Computed values

| crystal | space group | case | theory | remark | result |
|---|---|---|---|---|---|
| 4H-SiC | P63mc | vacancy of C next to a vacancy of Si, on the quasi-cubic site of C and the quasi-cubic site of Si, net spin 1 μB at charge -1 and 0 μB at charge -2, in a metastable form at charge -2 | HISS | such values missed their lab check | emission width at 0 K (hole capture at charge -2) 0.42 eV |
| ZrSi | Cmcm, #63 | complex of one Zr atom on an Si site and one Si vacancy | RPBE | the same calculation in r2SCAN missed its lab check on diffusion in compounds | migration barrier (along a) 3.74 eV; activation energy of diffusion, formation plus migration (along a, stoichiometric crystal at 300 °C) 9.13 eV; migration barrier (along c) 2.43 eV; activation energy of diffusion, formation plus migration (along c, stoichiometric crystal at 300 °C) 7.83 eV; migration barrier counted from the lowest metastable state on its path (along c) 0.99 eV |
| aluminum and tantalum co-doped tetragonal-phase HfO2 (P42/nmc), at 12.5% and 12.5% of cation sites, respectively | - | zero pressure, one Hf24Al4Ta4O64 SQS | PBEsol | the same calculation in r2SCAN+rVV10 missed its lab check; the tetragonal cell is distorted, and is tetragonal only on average | mean static permittivity (at fixed strain) 25.4; lowest principal static permittivity (at fixed strain) 17.3; middle principal static permittivity (at fixed strain) 24.3; highest principal static permittivity (at fixed strain) 34.5 |
| Ge(100)-(2×1)-H phase with all dimers doubly occupied as H–Ge–Ge–H | - | band of the N-C stretch of CH3 bonded to N (mixed with the C-C stretch of CH3 bonded to C; skeletal bend at Hf bonded to Ge and three N; the lower in wavenumber of 2 such; 3 modes per cell) at the reacting site after the step Ge-H* + Hf(NEtMe)4 → Ge-Hf(NEtMe)3* + HNEtMe, slab model with a cell area of 1.3 nm² | PBEsol | the product may have lower forms | mean length of the stretching bonds 1.449 Å |
| AlAs | F-43m, #216 | substitutional In on the Al sublattice at an anti-phase boundary on (110), after in-plane rigid-body translation from the ideal configuration, in the 0 charge state | HSE06 on r²SCAN geometries | not checked against measurements; the reference site may not be converged | segregation energy (on the site nearest the fault plane, negative if bound) -0.252 eV |
| amorphous Al2O3 surface with an OH density of 7.2 nm⁻² | - | reaction C3H7O* + H* → iPrOH at a full inhibitor layer of isopropanol (bound by iPrOH + OH* → C3H7O* + H2O; 3.6 per nm²), 1.11 nm² periodic slab model | transition-state theory on HSE06-D3(BJ)//r²SCAN+rVV10 | r2SCAN+rVV10 missed its lab check on layers' densities and losses; one patch of a glass that a learned potential made; the slab has a lower form | log10 of the net rate per site in s⁻¹, ignoring competing reactions (150 °C) 3.2; log10 of the net rate per site in s⁻¹, ignoring competing reactions (250 °C) 5.1; log10 of the net rate per site in s⁻¹, ignoring competing reactions (350 °C) 6.4; log10 of the net rate per site in s⁻¹, ignoring competing reactions (450 °C) 7.2 |
| clean (0001) surface of ruthenium | - | reaction Hf(NMe2)4 → Hf(NMe2)3* + NMe2* (Hf(NMe2)4 = tetrakis(dimethylamido)hafnium) at a full inhibitor layer of CF3COOH (bound by CF3COOH → C2O2F3* + ½ H2; 6.3 per nm²), less one molecule per cell,, 1.57 nm² periodic slab, gas held at 10 Pa | transition-state theory on r²SCAN+rVV10 | not checked against measurements; the adsorbed precursor is ionized, so this holds only at about one per cell; the inhibitors move aside, over an unknown barrier; with estimated vibrations | log10 of the net rate per site in s⁻¹, ignoring competing reactions (150 °C) -15.4; log10 of the net rate per site in s⁻¹, ignoring competing reactions (250 °C) -13.7; log10 of the net rate per site in s⁻¹, ignoring competing reactions (350 °C) -12.6 |
| free-standing Hf0.5Zr0.5O2 slab (parent phase: polar orthorhombic Pca21, orientation: (011), cation layers: 8) | - | polarization along c, Hf and Zr on alternating planes, (1×2) surface cell of 75 Å² with 1 OH⁻ bound to the positive side and 1 H⁺ to the negative side | r²SCAN+rVV10 | not checked against measurements; sensitive to the arrangement of H; the k-mesh can miss a band edge | electron affinity (from the bulk band edge, polarization's positive face) 2.03 eV; electron affinity (from the bulk band edge, polarization's negative face) 2.67 eV |
| (101) face of alpha-cristobalite SiO2 carrying 4.9 hydroxyls per square nanometre as single silanols | - | Al atom (in C2H5Al; bonded to 2 C, and to 2 O of the surface) of the adsorbed product of the step O-AlMe2* + H → O-AlMe(CH2)* + H2 (earlier: AlMe3 monomer binds at O-H and loses Me as CH4), 0.61 nm⁻² coverage | PBEsol ΔSCF on r²SCAN+rVV10 geometries | not checked against measurements; the product may have lower forms | core-level Al 2p3/2 binding-energy shift (relative to Al bonded to 3 C in gaseous AlMe3) -0.19 eV |
| amorphous HfO2 surface with an OH density of 6.7 nm⁻² | - | reaction O-H* + Hf(NEtMe)4 → O-Hf(NEtMe)3* + HNEtMe (Hf(NEtMe)4 = tetrakis(ethylmethylamido)hafnium) at a full inhibitor layer of bis(dimethylamino)dimethylsilane (bound by SiMe2(NMe2)2 + H* → SiC4H12N* + C2H7N; 1.7 per nm²), less one molecule per cell,, 1.19 nm² periodic slab model | rev-vdW-DF2//r²SCAN+rVV10 | not checked against measurements; crowded by its periodic images; one patch of a glass that a learned potential made; other bonds change too | activation barrier (from the adsorbed state) 0.21 eV |
| gas-phase ligand exchange Ir(acac)(CO)2 + Al(CH3)2Cl → IrCl(CO)2 + Al(acac)(CH3)2 | - | acac: acetylacetonate | PW6B95-D3(BJ)//ωB97X-D3(BJ) | not checked against measurements | transition-state enthalpy at 298 K (relative to the separated reactants, singlet path, step 1 of 2) -45.7 kJ/mol |
| amorphous InGaZnO4 quenched at 270 K/ps | - | O atom (bonded to 3 In and 1 Zn at 1.97 to 2.32 Å), quenched, defect-free, sample ID 4 | r2SCAN | such values missed their lab check; a learned potential made the glass | quadrupole coupling C_Q of ¹⁷O 2.24 MHz; field-gradient asymmetry η 0.85 |